crystal; symmetry; system; theory; remark; result; measured
full-Heusler MnCo₂Sn; -; +3% uniaxial strain along [110], other dimensions held; r2SCAN+rVV10; -; "density of states within about 0.2 eV of the Fermi energy 0.488 states/eV per atom; mean Fermi velocity ⟨vF⟩ 4.474 10⁵ m/s; spin polarisation of the electronic states near the Fermi level 5.87 %; max. atomic spin moment ms 3.494 Bohr magnetons; energy relative to the unstrained structure 11.06 meV atom⁻¹; axial stress under uniaxial loading (tensile positive) 8.750 GPa"; unstrained MnCo2Sn (L2_1, Fm-3m): ordered moment 3.6 μB (for Mn)
MoAs2; C2/m; -; LDA (VWN); -; density of states within about 0.2 eV of the Fermi energy 0.373 states/eV per atom; -
CdCu₆Si; P6̄m2; -; TM; -; density of states within about 0.2 eV of the Fermi energy 0.315 states/eV per atom; -
Zr₂Mo; P3̄m1; on the lattice of Ta2Mo; r²SCAN; -; "density of states within about 0.2 eV of the Fermi energy 1.206 states/eV per atom; intraband plasma frequency ωp (isotropic average) 5.691 eV; basal-plane Drude plasma energy ħω_p 5.643 eV; Drude ħω_p (c-axis component) 5.785 eV; product of resistivity and electron mean free path, averaged over directions 6.675 10⁻¹⁶ Ω m²; in-plane ρλ product 6.489 10⁻¹⁶ Ω m²"; -
Ti3Ru5; P-6m2; on the lattice of Mo3Ru5; rev-vdW-DF2; -; density of states within about 0.2 eV of the Fermi energy 1.145 states/eV per atom; -
Ag₂SbS₃; Imm2; -; PBEsol; -; "density of states within about 0.2 eV of the Fermi energy 0.296 states/eV per atom; G_VRH 11.25 GPa; VRH-averaged elastic modulus E 30.85 GPa; Poisson's ratio (Hill) 0.371; aggregate compressional wave velocity VP 3.231 km/s; transverse acoustic velocity vT in polycrystalline form 1.465 km/s"; -
Ti₆AgSn₂; P6̄2m; -; optB88-vdW; -; density of states within about 0.2 eV of the Fermi energy 1.093 states/eV per atom; -
Y2IrNiB2N2; P-4m2; -; TPSS; -; density of states within about 0.2 eV of the Fermi energy 0.315 states/eV per atom; -
Mo₂ZrN; Cmmm; -; rMS-RPBEl; -; "density of states within about 0.2 eV of the Fermi energy 0.820 states/eV per atom; mean Fermi velocity ⟨vF⟩ 3.339 10⁵ m/s"; -
HfZrMoRh; P4mm; at 9 GPa; LDA; -; "density of states within about 0.2 eV of the Fermi energy 0.803 states/eV per atom; mean Fermi velocity ⟨vF⟩ 3.498 10⁵ m/s"; -
TaNi₂P₂; P3̄m1; -; HSE06; -; density of states within about 0.2 eV of the Fermi energy 0.362 states/eV per atom; -
Mg2Zn3Al; R-3m; -0.8% biaxial strain in the (0001) plane; AM05; -; density of states within about 0.2 eV of the Fermi energy 0.323 states/eV per atom; -
LaScPtSi₂; I4̄m2; -; LDA; -; density of states within about 0.2 eV of the Fermi energy 0.328 states/eV per atom; -
Cu₂NiPt; P4/mmm; -; LDA (VWN); doubtful: the average over energy may be far from the value at the Fermi level itself, and can even change the other way; density of states within about 0.2 eV of the Fermi energy 1.256 states/eV per atom; -
Hf₂TiTe₆; P3̄m1; -; LDA; -; density of states within about 0.2 eV of the Fermi energy 0.415 states/eV per atom; -
WRuRhPt; Pmmm; on the lattice of NbRuRhPt; PBEsol; -; "density of states within about 0.2 eV of the Fermi energy 0.829 states/eV per atom; mean Fermi velocity ⟨vF⟩ 3.610 10⁵ m/s"; -
ZrSeTe; P3̄m1; -; HSE06+D3(BJ); -; density of states within about 0.2 eV of the Fermi energy 0.198 states/eV per atom; -
CrAsS₄; C2/m; -; r²SCAN; -; "density of states within about 0.2 eV of the Fermi energy 0.374 states/eV per atom; spin polarisation of the electronic states near the Fermi level 57.37 %; max. atomic spin moment ms 2.647 Bohr magnetons"; -
V3Ta5; P4/mmm; -; OFR2; -; density of states within about 0.2 eV of the Fermi energy 1.601 states/eV per atom; -
LaAuSn; P6₃/mmc; -; OFR2; -; density of states within about 0.2 eV of the Fermi energy 0.447 states/eV per atom; -
PtAg; P6̄m2; -; r²SCAN; -; "density of states within about 0.2 eV of the Fermi energy 0.385 states/eV per atom; mean Fermi velocity ⟨vF⟩ 9.108 10⁵ m/s; G_VRH 59.26 GPa; VRH-averaged elastic modulus E 160.2 GPa; C11 312.4 GPa; C12 140.4 GPa"; -
SrMgLa₂; Pmm2; -; r2SCAN+SOC; -; "density of states within about 0.2 eV of the Fermi energy 1.127 states/eV per atom; mean Fermi velocity ⟨vF⟩ 2.745 10⁵ m/s"; -
NbWTiC₃; P3m1; on the lattice of NbWSiC3; BEEF-vdW; -; density of states within about 0.2 eV of the Fermi energy 0.451 states/eV per atom; -
Co₄HfZrSi₄; Cmmm; -; PBEsol; -; "density of states within about 0.2 eV of the Fermi energy 0.522 states/eV per atom; G_VRH 117.5 GPa; VRH-averaged elastic modulus E 295.6 GPa; Poisson's ratio (Hill) 0.258; aggregate compressional wave velocity VP 6.769 km/s; transverse acoustic velocity vT in polycrystalline form 3.868 km/s"; -
CaNiCu₂; R3m; -; r²SCAN; -; "density of states within about 0.2 eV of the Fermi energy 0.435 states/eV per atom; mean Fermi velocity ⟨vF⟩ 5.803 10⁵ m/s; intraband plasma frequency ωp (isotropic average) 5.313 eV; basal-plane Drude plasma energy ħω_p 5.894 eV; Drude ħω_p (c-axis component) 3.900 eV; product of resistivity and electron mean free path, averaged over directions 12.19 10⁻¹⁶ Ω m²"; -
Ni4N; Pm-3m; +1.2% biaxial strain in the (001) plane; optB88-vdW+SOC; -; "density of states within about 0.2 eV of the Fermi energy 1.628 states/eV per atom; max. atomic spin moment ms 0.620 Bohr magnetons; maximum absolute m_orb over all atomic sites 0.098 Bohr magnetons"; -
SnSi₃; Cmcm; -; AM05; -; density of states within about 0.2 eV of the Fermi energy 0.179 states/eV per atom; -
RbAgAlF₆; C2; -; PBEsol+D3(BJ); doubtful: the average over energy may be far from the value at the Fermi level itself, and can even change the other way; density of states within about 0.2 eV of the Fermi energy 0.701 states/eV per atom; -
MgTiAuZn; F4̄3m; on the lattice of MgZrAuZn; r²SCAN; -; "density of states within about 0.2 eV of the Fermi energy 0.532 states/eV per atom; mean Fermi velocity ⟨vF⟩ 4.030 10⁵ m/s"; -
AuIn2; Fm-3m; +0.5% biaxial strain in the (110) plane; AM05; -; "density of states within about 0.2 eV of the Fermi energy 0.348 states/eV per atom; mean Fermi velocity ⟨vF⟩ 11.49 10⁵ m/s"; -
NbPd₆Ga; P4/mmm; -; r²SCAN; -; density of states within about 0.2 eV of the Fermi energy 0.232 states/eV per atom; -
Ti₃WNi₂; P4/mmm; -; vdW-DF-cx; -; density of states within about 0.2 eV of the Fermi energy 1.176 states/eV per atom; -